Crystal & Method & Remark & Formation energy [eV] \\
\hline
Ti-adjacent fourfold vacancy in the HfO2 lattice at a Δμ(O) of −3.8 eV & HSE & Fermi level 2 eV below the conduction edge & 2.44 \\